Calculated properties

The reaction Sn* + 4 F* + 2 H2(g) → Sn vacancy + SnH2F2(g) + 2 HF(g) at a top Sn atom (originally bonded to 5 O and 1 F) on fluorinated rutile SnO2(110), with 9.3 F per nm² (1.29 nm² cell) was studied in HSE06-D3(BJ)//r²SCAN+rVV10 (remark: r2SCAN+rVV10 missed its lab check on which materials etch; sensitive to the slab's thickness), where its overall reaction energy per atom removed equals 5.91 eV.

Within DFT-r2SCAN, a Zn atom (bonded to 4 O; 3.55 Å from the defect) at an O vacancy (charge 0; the missing O was bonded to 1 Ga and 3 Zn; nearest metals Zn at 1.3 Å, Zn at 1.6 Å, Zn at 1.8 Å, Ga at 2.3 Å and Zn at 3.3 Å) in a-Ga-Zn-O (cation ratio Ga:Zn = 1:5) (remark: such values missed their lab check; a learned potential made the glass) is found to have a ⁶⁷Zn NQCC (C_Q) of 18.8 MHz and an asymmetry parameter of the nuclear quadrupole interaction of 0.24.

Within PBE0-D3(BJ), the gas-phase reaction ZnCl → Zn + Cl is found to have a r(Zn-Cl), leaving ligand, reactant geometry of 2.141 Å, a total bond order to the leaving ligand (Wiberg-Mayer analysis) of 0.50, a reciprocal of the compliance constant of the bond that breaks of 191 N/m, a Bader fragment charge of the leaving ligand before dissociation of -0.58 e and a vertical bond dissociation energy, electronic energy only of 223 kJ mol⁻¹.

Within LAK, CaNiN (calcium nickel nitride) [P4_2/mmc] (remark: not checked against measurements) is found to have a ballistic conductance per unit area across the (001) plane of 0.0641 ×10¹⁵ S/m², a ballistic conductance per unit area across the (100) plane of 0.606 ×10¹⁵ S/m², a ballistic conductance per unit area across the (110) plane of 0.740 ×10¹⁵ S/m², a ballistic conductance per unit area across the (101) plane of 0.543 ×10¹⁵ S/m², a ballistic conductance per unit area across the (111) plane of 0.698 ×10¹⁵ S/m² and a mean ballistic G/A, averaged over all planes of 0.539 ×10¹⁵ S/m².

a 6-atom Fe cluster on W(110) (lowest flat-lying form) was studied in r²SCAN+rVV10, where its minimum Fe–Fe distance within the cluster equals 2.54 Å, its distance to the nearest surface W atom equals 2.41 Å, its q_B(cluster) equals -0.16 e, its Hirshfeld net spin population N↑ − N↓ of the cluster equals 18.2 μB and its cluster adhesion energy referenced to the unrelaxed gas-phase cluster in its supported shape (positive means bound) equals 18.45 eV.

Within optB88-vdW//rev-vdW-DF2, the elementary step *TiF → *Ti + *F on the Al-terminated (110) surface of Al3Ti (remark: the same calculation in rev-vdW-DF2 missed its lab check) is found to have a reaction barrier measured from the adsorbed reactant of 1.01 eV.

tetragonal (P42/nmc) Hf0.5Zr0.5O2 with Y on 6.25% of the cation sites and Ta on 6.25% of the cation sites (stress-free, one quasi-random Hf14Zr14Y2Ta2O64 cell) was studied in DFT-PBEsol (remark: the same calculation in r2SCAN+rVV10 missed its lab check), where its E − E_Pca2_1 equals 36.3 meV per formula unit.

Within r²SCAN+rVV10, rutile TiO2 with 2 Al for Ti and 1 O vacancy in 16 formula units (lowest arrangement found, (100) film at +2% biaxial strain, space group P1) (remark: not checked against measurements; the rutile cell can't hold a distortion that may lower it) is found to have a fractional contribution of oxygen to the valence band edge of 0.98 and a normalized projection of the CBM onto Ti atoms of 0.95.

Mg-Zr co-doped wurtzite AlN with 16.7% Mg and 16.7% Zr on the cation sites ((0001) film, biaxial strain ε = +3%, one quasi-random cation arrangement in an Al32Mg8Zr8N48 cell) was studied in DFT (LDA) (remark: not checked against measurements), where its lattice parameter a equals 3.323 Å and its unit-cell parameter c equals 4.776 Å.

Within DFT-r2SCAN, Ag at the [1-10] Σ19 (116) symmetric tilt grain boundary in bcc Mo (one solute per 0.61 nm² of boundary area) (remark: only its sign was checked against measurements) is found to have a Rice-Wang change in work of separation per solute atom, solute left in its as-cleaved position (negative if embrittling) of -0.70 eV and a change in work of separation per unit area (solute left in its as-cleaved position) of -0.18 J m-2.

The reaction HCl(g) → Cl(surface) + 1/2 H2(g) on initially bare Al(110), after adsorbing 4.4 Cl per nm² (0.90 nm² cell) was studied in rev-vdW-DF2//r²SCAN+rVV10 (remark: r2SCAN+rVV10 missed its lab check), where its mean reaction energy between zero coverage and this coverage equals -1.45 eV.

Se at the Σ5 (310)[001] symmetric tilt grain boundary in fcc Cu (one solute atom per 0.81 nm²) was studied in RPBE (remark: the same calculation in r2SCAN missed its lab check), where its segregation energy at the preferred site with respect to the substitutional position in bulk Cu (negative = exothermic) equals -0.73 eV.

3C-SiC (F-43m) at a substitutional Ge doping level of 7.6×10²⁰/cm³ (1.56% of Si sites) (periodically repeated neutral dopants, lattice constants fixed at the undoped r2SCAN values, no SOC) was studied in DFT-r2SCAN (remark: not checked against measurements), where its ratio of doped to pristine conduction band velocity where E_F would lie with one electron per dopant, corrected for the array's zone folding equals 1, its spectral weight of the unfolded conduction band at the hypothetical E_F for n = N_dopant equals 100 %, its proportion of conduction-band wavefunction weight on Ge sites at E_F assuming one electron per dopant equals 1.2 % and its fraction of the conduction band on the replaced host atom prior to doping, at the filling level for one electron per dopant equals 1.1 %.

Within DFT-HSE06, a C–Zn defect pair (C_i–Zn_Si) in diamond cubic elemental silicon [Fd-3m] (charge -1, spin 1/2, about C2v symmetry, nucleus: Si with 1 Zn at 2.29 Å and 3 Si at 2.32 to 2.33 Å, 3.5 Å from the atom with the most spin, mean of 2 alike) (remark: a lower, rearranged state exists) is found to have an atomic spin population (Voronoi partitioning) of 0.035 electrons, a net s-electron spin within the atom's projector augmented-wave sphere of 0.006 electrons and an integrated p spin density inside the atomic PAW sphere of 0.013 electrons.

the gas-phase dissociative electron attachment e⁻ + HfCl3(NCO) → HfCl3 + NCO⁻ was studied in ωB97M-V//ωB97X-D3(BJ) (remark: not checked against measurements), where its thermochemical reaction threshold ΔE(0 K) equals 1.94 eV.

Within DFT-r2SCAN, an In atom (bonded to 5 O; 2.84 Å from the defect) at interstitial H (charge -1; as a hydroxyl; nearest metals In at 2.4 Å, In at 2.7 Å, In at 2.7 Å, In at 2.7 Å and In at 2.8 Å) in a-In-Zn-O (cation ratio In:Zn = 5:1) (remark: such values missed their lab check, which had only other elements; a learned potential made the glass; it may ionize in a larger cell; metals trap two of the electrons, and in HSE06 such forms are almost never as stable as charge +1) is found to have a C_Q(¹¹⁵In) of 201 MHz and an asymmetry parameter of the nuclear quadrupole interaction of 0.62.

Within DFT-r2SCAN, the fcc Rh(111) / 4 atomic planes of CsCl-type NiAl(110) / fcc Rh(111) junction (listed from the bottom up, matched at 13:7:13 surface cells, strained by up to 1%, close-packed rows parallel, the two leads twinned) (remark: this method missed its lab check; an idealized interface; it has moments that may be an artifact) is found to have a W_a of the upper Rh/NiAl interface of 4.14 J m-2.

The reaction Al* + 3 F* + 2 SiBr4(g) → AlFBr2(g) + 2 SiFBr3(g) at the added Al atom (originally bonded to 5 F) on α-AlF3(01-12) with one extra AlF3 formula unit (1.92 nm^2 surface supercell) was studied in RPBE//r²SCAN+rVV10 (remark: r2SCAN+rVV10 missed its lab check on which materials etch), where its overall reaction energy per atom removed equals 1.29 eV.

Within LAK on r²SCAN geometries, an O atom (bonded to 2 In and 1 Ga at 1.86 to 2.07 Å) in a-In-Ga-O (cation ratio In:Ga = 1:1) (quenched structure 2, no defects) (remark: such values missed their lab check; a learned potential made the glass) is found to have a ¹⁷O quadrupole coupling C_Q (eQV_zz/h) of 5.03 MHz.

the S + Re system (two neutral atoms in free space) (lowest-energy state found, classical scattering from the repulsive branch, S incident on Re at rest, as a function of laboratory energy) was studied in scalar-relativistic r²SCAN (remark: not checked against measurements), where its nuclear stopping cross section per target atom at a projectile energy of 117 eV equals 118 eV Å², its nuclear stopping cross section per target atom at a projectile energy of 352 eV equals 222 eV Å², its nuclear stopping cross section per target atom at a projectile energy of 1172 eV equals 395 eV Å² and its nuclear stopping cross section per target atom at a projectile energy of 3517 eV equals 608 eV Å².

An O atom (bonded to 3 In and 1 Zn; to 3 In without the defect; 2.92 Å from the defect) at interstitial H (charge -1; as a hydroxyl; nearest metals Ga at 2.4 Å, In at 2.6 Å, Zn at 2.7 Å, In at 2.7 Å and In at 2.9 Å) in amorphous 3:1:2 indium-gallium-zinc oxide was studied in DFT-r2SCAN (remark: such values missed their lab check; a learned potential made the glass; metals trap two of the electrons, and in HSE06 such forms are almost never as stable as charge +1; includes a lasting rearrangement of the glass), where its ¹⁷O quadrupole coupling C_Q (eQV_zz/h) equals 2.64 MHz and its asymmetry parameter of the nuclear quadrupole interaction equals 0.57.

A native Si interstitial (Si_i) in beta-trisilicon tetranitride [P6_3/m] (ground-state configuration in each charge state) was studied in DFT-r2SCAN (remark: the spin is unsure; not checked against measurements), where its defect relaxation volume for q = 0 equals 5.6 Å^3, its formation energy sensitivity to equibiaxial tensile strain in the (001) plane for the defect with charge 0, ∂E_form/∂ε equals -153 meV/%, its strain sensitivity of the defect formation energy under [100] uniaxial tensile stress, signed minimum over orientations (q = 0) equals -143 meV/% and its strain sensitivity of the defect formation energy under [100] uniaxial tensile stress, signed maximum over orientations (q = 0) equals 55 meV/%.

the Co + Ni system (two neutral atoms in free space) (lowest state found, head-on (180° c.m. scattering), c.m. energies) was studied in scalar-relativistic MP2 (remark: not checked against measurements), where its r_min at 300 eV equals 0.721 Å, its r_min at 1000 eV equals 0.523 Å and its r_min at 3000 eV equals 0.3735 Å.

Within r²SCAN+rVV10, the etch step *ReCl + *Cl → ReCl2(g) (the Re is an adatom, and takes Cl from the terrace) on Cl-covered Re(0001) (3.8 Cl atoms per nm² on the terrace) (1.05 nm^2 surface supercell) is found to have a net Bader charge on the reacting Cl atom at the saddle point of -0.54 e.

silicon dangling bond with two N neighbors and one O neighbor, near the interface between Si(001) and Si4O5N2 (1.9 Å into the amorphous Si4O5N2 from interface 1, total charge 0, reaction: Si• + H2O → Si-OH + H) was studied in r²SCAN+rVV10 (remark: one path at one site in one model; an end point may not be fully relaxed; the path dips below its start; not checked against measurements), where its reaction energy ΔE_r (E_FS − E_IS) equals -0.03 eV.

An O atom (bonded to 2 In and 2 Zn; 2.61 Å from the defect) at an O vacancy (charge +2; the missing O was bonded to 1 In and 3 Zn; nearest metals Zn at 2.3 Å, Zn at 2.3 Å, Zn at 2.5 Å, In at 2.5 Å and Zn at 3.0 Å) in a-In-Zn-O (cation ratio In:Zn = 1:1) was studied in LAK on r²SCAN geometries (remark: such values missed their lab check; a learned potential made the glass), where its ¹⁷O quadrupole coupling C_Q (eQV_zz/h) equals 3.00 MHz.

a peroxy linkage formed by self-trapped holes (charge state +2) in an amorphous oxide of In and Ga in the atomic ratio 1:2 (on atoms within a few Å of an O site at the top of the valence band, originally bonded to Ga at 1.81 Å, Ga at 1.86 Å) was studied in HISS (remark: a learned potential made the glass; not checked against measurements, and a related check on crystals missed; one site in one model), where its E_c − ε(2+/0) equals 2.28 eV and its ε(2+/0) − E_v equals 1.51 eV.

wurtzite Al0.67Sc0.33N with La on 8.33% of the cation sites ((0001) film at -3% biaxial strain, one quasi-random Al28Sc16La4N48 cell, single domain) was studied in r²SCAN+rVV10 (remark: not checked against measurements), where its second-order elastic constant C11 equals 269 GPa, its second-order elastic constant C12 equals 152 GPa, its second-order elastic constant C13 equals 121 GPa, its second-order elastic constant C33 equals 259 GPa and its second-order elastic constant C44 equals 61 GPa.

A surface Al atom (bonded to 3 O and H; 0.3 Å above the adsorbate-free surface's top heavy atom) beside intact adsorbed SiHMe3 on clean α-Al2O3(0001) surface (surface coverage 0.73 nm⁻²) was studied in r²SCAN on r²SCAN+rVV10 geometries (remark: at best metastable, as a reacted form is lower), where its Q_Bader of Al (ground state) equals 2.45 e and its final-state Bader charge of Al, including the core-hole charge equals 2.86 e.

Within RPBE-D3//r²SCAN+rVV10, Zr(NEtMe)4 adsorbed on amorphous InGaZnO4 with 6.9 OH per nm² (non-dissociative adsorption, θ = 0.43 nm⁻²) (remark: not checked against measurements; one small patch, and a learned potential made the glass; the surface is metastable, as it has a lower form; at best metastable, as a reacted form is lower in r2SCAN+rVV10) is found to have an adsorption energy, negative when adsorption is favourable of -1.89 eV.

Ba2Bi3 [Immm] (structure optimized with r2SCAN, axes chosen so that c > b > a) was studied in r²SCAN+SOC (remark: without dispersion, so weakly bound layers or chains may lie too far apart), where its ballistic conductance per unit area across the (111) plane equals 0.254 ×10¹⁵ S/m².

Within B3LYP-D4/C-PCM with no outer waters, aqueous [Ce(HO2)3(H2O)4]⁺ (roughly bicapped square antiprismatic, singlet, ligand bound by 3 O and 3 OH, protonated at coordinated O ×3; ligand, in any protonation state: peroxide) is found to have a d(O–H) of the most positively charged hydrogen of 0.971 Å, a zero-point energy of 382.0 kJ mol⁻¹ and a CN(Ce) of 10.0.